Calculated properties

SnTe<sub>4</sub>Zr (I-4, No. 82); PBEsol; formation energy per atom: -0.22 eV/atom
Ca<sub>2</sub>NaOP (P4/mmm, No. 123); SOGGA; calculated energy band gap: 0.88 eV
ordered Ga<sub>1.5</sub>Al<sub>1.5</sub>NAs<sub>2</sub> (P3m1, No. 156); N12; calculated energy band gap: 0.00 eV
C<sub>3</sub>Sn<sub>5</sub> (R3m, No. 160); mBEEF; density of states within about 0.2 eV of the Fermi energy: 0.200 states/eV per atom
Cu<sub>3</sub>S<sub>2</sub>TaTe<sub>2</sub> (Cmm2, No. 35), +1.5% uniaxial strain along [010]; PBEsol; static ε<sub>r</sub>: 8.5
CN<sub>2</sub>O<sub>2</sub>Y<sub>2</sub> (P-3m1, No. 164), +6.75% shear strain between [11-20] and [1-100]; mBJ; calculated lowest direct bandgap: 5.849 eV
HfN<sub>2</sub>Zn (P3m1, No. 156), +4.5% uniaxial strain along [0001]; DD-r²SCANH; calculated energy band gap: 3.21 eV
Cs2KRbPt2C4 (Cm), -3% biaxial strain in the (010) plane, other dimensions held; r2SCAN; E(ε) − E(0): 29.73 meV atom⁻¹; average in-plane normal stress (+ tensile, − compressive): -6.219 GPa
BiLaLi<sub>2</sub>Te<sub>4</sub> (P2/m, No. 10); PET-OMAD-S (machine-learned potential); G<sub>H</sub>: 15.53 GPa; polycrystalline Young's modulus (Hill): 40.06 GPa; Poisson's ratio (Voigt–Reuss–Hill average): 0.290; longitudinal sound velocity v<sub>l</sub> (polycrystalline): 2.909 km s⁻¹; transverse wave speed c<sub>T</sub> in a polycrystalline solid: 1.583 km s⁻¹; θ<sub>D</sub>^el: 170.7 K
Ca<sub>2</sub>Mg<sub>3</sub>Pd<sub>2</sub> (C2/m, No. 12); PET-OMat-S (machine-learned potential) (remark: without LO-TO splitting); highest phonon wavenumber at q = 0 (without LO–TO splitting): 265 1/cm
ordered In<sub>2</sub>Sb<sub>0.5</sub>As<sub>0.5</sub>Bi (I-4, No. 82); WC; volume: 34.8 Å³ per atom
O<sub>7</sub>P<sub>2</sub>Sr<sub>2</sub> (C2/m, No. 12), +2.25% shear strain between [001] and [010]; DSH; calculated energy band gap: 9.27 eV
AsBa<sub>4</sub>BiO<sub>8</sub> (Cmmm, No. 65), +0.75% uniaxial strain along [100]; HSE06; calculated lowest direct bandgap: 3.106 eV; E(ε) − E(0): 0.367 meV atom⁻¹; uniaxial normal stress (compression negative): 0.939 GPa
LaPrSc2Pt4Zn2 (C222); PBEsol; density of states within about 0.4 eV of the Fermi energy: 1.228 states/eV per atom; spin polarisation of the electronic states near the Fermi level: 47.14 %; highest spin magnetic moment among all atomic sites: 2.022 Bohr magnetons; excess enthalpy over a mechanical mixture of I-4m2 LaScPt<sub>2</sub>Zn and I-4m2 PrScPt<sub>2</sub>Zn: -0.154 meV atom⁻¹
CdRh<sub>2</sub>Sn (Fm-3m, No. 225); HISS; calculated energy band gap: 0.00 eV
AgF<sub>2</sub>H (P6<sub>3</sub>/mmc, No. 194), +1.5% shear strain between [1-100] and [0001]; rev-vdW-DF2; calculated lowest direct bandgap: 1.418 eV
BiTeBr (P63mc); r²SCAN+D3(BJ); ρ: 6.543 g/cm3; average nearest-neighbor distance ⟨d<sub>NN</sub>⟩: 3.049 Å; a-axis lattice constant: 4.287 Å; lattice parameter c: 13.28 Å; average Te-site bond length (3 nearest neighbors): 3.023 Å [experiment: BiTeBr (P3m1): density = 6.65 g/cm³]
Y2Fe4Si3Ge (Amm2); PBEsol+DMFT; largest persistent d-electron local moment in the paramagnet: 0.349 Bohr magnetons; maximum short-time (τ = 0) d-shell moment: 1.721 Bohr magnetons; quasiparticle mass renormalization: 1.419
Ag<sub>4</sub>EuMg<sub>2</sub>Sr<sub>5</sub> (I4/mmm, No. 139); SevenNet-l3i5 (machine-learned potential); volume: 32.9 Å³ per atom
Cu3Zn2Al (Cmmm); HSE06 (remark: without LO-TO splitting); highest phonon wavenumber at q = 0 (without LO–TO splitting): 286 1/cm
Ca<sub>2</sub>CuZn<sub>6</sub> (P-3m1, No. 164); PBEsol; bulk modulus B<sub>0</sub>: 65 GPa
ordered Sn<sub>0.5</sub>Ge<sub>0.5</sub>S<sub>0.5</sub>Te<sub>0.5</sub> (Pm, No. 6); rev-vdW-DF2 (remark: without LO-TO splitting); highest phonon wavenumber at q = 0 (without LO–TO splitting): 208 1/cm
CsGdS2 (P63/mmc); r2SCAN; minimum optical phonon frequency ω<sub>min</sub> at the Γ point (imaginary modes negative): 35.97 1/cm
Mg2Ag2Ga2SeS5 (P1); r2SCAN; volume: 22.5 Å³ per atom